Calculated properties

Within PET-MAD-S 1.6 (machine-learned potential), O$_{6}$PbSc$_{2}$Sn (space group R$\bar{3}$) is found to have an elastic stiffness constant C$_{44}$ of 47.14 GPa, a Poisson's ratio (Hill) of 0.310, a polycrystalline P-wave velocity of 5.942 km/s, a transverse wave speed c$_{T}$ in a polycrystalline solid of 3.115 km/s and a Θ$_{D}$ (elastic) of 429.0 K.